First-principles data

compound; space group; case; theory; remark; specific surface energy [J/m²]
Sc₂Se₃; P2₁/m; (100) slab, 13.0 Å thin film; PET-OMAD-S (machine-learned potential); -; 0.66
Ag₅Cu₃; C2/m; (100) slab, 4.5 Å thin film; r2SCAN; -; 1.24
Ni₄Au₃; I4/mmm; (100) slab, 6.9 Å thin film; PBEsol; -; 1.79
ThCr2Si2-type LaCo2P2; I4/mmm; (101) surface, 3.5 Å film; LDA; doubtful: it includes the strain energy of another functional's geometry; 1.69
Ag9Cu; P4/mmm; (110) surface, 6.1 Å film; LDA; doubtful: it includes the strain energy of another functional's geometry; 1.32
YSc₂N₃; Pmmn; (100) slab, 6.5 Å thin film; r2SCAN+SOC; doubtful: it includes the strain energy of another functional's geometry; 2.43
Ni₄ZnAl₃; P4/mmm; (110) slab, 8.1 Å thin film; SG4; doubtful: it includes the strain energy of another functional's geometry; 1.89
K₂HgSnSe₄; I4̄2m; (100) slab, 12.0 Å thin film; LDA; doubtful: it includes the strain energy of another functional's geometry; 0.30
V₄Ru₄Ni₅; I4/m; (100) slab, 9.2 Å thin film; r2SCAN+rVV10; -; 3.34
CrN₂; P6̄m2; (112̄0) slab, 5.4 Å thin film; r2SCAN+rVV10; doubtful: it includes the strain energy of another functional's geometry; 2.73
ZrCu3; P63/mmc; (10-10) surface, 9.7 Å film; HISS; doubtful: it includes the strain energy of another functional's geometry; 1.49
Mo₂C; Pnnm; (010) slab, 10.4 Å thin film; HISS+SOC; doubtful: it includes the strain energy of another functional's geometry; 3.36
AuCuZn₂; Pmmn; (100) slab, 6.6 Å thin film; r2SCAN+D3(BJ)-ATM; doubtful: it includes the strain energy of another functional's geometry; 1.20
ZnTiO3; P-1; (001) surface, 10.0 Å film; r2SCAN; -; 0.64
Sc₅CN₄; I4/m; (001) slab, 9.0 Å thin film; PET-OMAD-S (machine-learned potential); -; 1.39
BaRh2In; R-3m; (10-10) surface, 6.7 Å film; LDA; -; 1.46
SrPt₂Si; P6₂22; (112̄0) slab, 7.2 Å thin film; MS0; doubtful: it includes the strain energy of another functional's geometry; 1.44
Cd₂ZnS₂Te; P3m1; (112̄0) slab, 4.1 Å thin film; vdW-DF2; doubtful: it includes the strain energy of another functional's geometry; 0.19
Y₆GeTe₃Se₂; C2/m; (010) slab, 12.4 Å thin film; PBEsol; -; 0.87
CsBeF₃; P2₁2₁2₁; (001) slab, 12.9 Å thin film; r2SCAN; -; 0.15
TiCo₅; Cmmm; (100) slab, 7.0 Å thin film; MACE-MPA-0 (machine-learned potential); -; 2.56
Li₂MnTeO₆; C2; (100) slab, 9.5 Å thin film; SevenNet-0+D3(BJ) (machine-learned potential); -; 1.26
half-Heusler ZrNiGe; -; (110) slab, 6.2 Å thin film; MACE-MPA-0 (machine-learned potential); -; 1.86
NbPd₂; I4/mmm; (100) slab, 8.4 Å thin film; mBEEF; doubtful: it includes the strain energy of another functional's geometry; 2.26
HfPdSi₂; Pmc2₁; (010) slab, 7.0 Å thin film; LDA; doubtful: it includes the strain energy of another functional's geometry; 2.86
Li₂ZrO₃; Cmmm; (010) slab, 19.0 Å thin film; SevenNet-0+D3(BJ) (machine-learned potential); -; 0.91
YMnFeSi₂; I4̄m2; (100) slab, 3.8 Å thin film; r2SCAN+SOC; doubtful: it includes the strain energy of another functional's geometry; 1.88
Ba₂YOsO₆; Fm3̄m; (110) slab, 5.9 Å thin film; MACE-MPA-0 (machine-learned potential); not the ground state; 1.13
Ba₃Pd₂Cu₂; C2/m; (010) slab, 10.9 Å thin film; PBEsol; -; 0.73
UTi2O6; C2/m; (110) surface, 10.3 Å film; SevenNet-l3i5 (machine-learned potential); -; 0.69
Ta₃V₂C₅; C2/m; (100) slab, 13.3 Å thin film; PET-OMAD-S (machine-learned potential); -; 3.52
CsTiTe2; C2/c; (001) surface, 5.9 Å film; PET-OMat-S+D3(BJ) (machine-learned potential); -; 0.60